Calculated properties

HISS gives substitutional N at the O site in low-density amorphous InGaZnO4 (ρ = 4.75 g/cm³) (O site originally coordinated by Ga (1.81 Å) and two In (2.05 and 2.21 Å)) (remark: a learned potential made the glass; not checked against measurements, and a related check on crystals missed; one site in one model; may include the glass's own relaxation) a (+1/−1) charge transition level below the CBM of 1.55 eV and a (+1/−1) charge transition level above the VBM of 2.09 eV.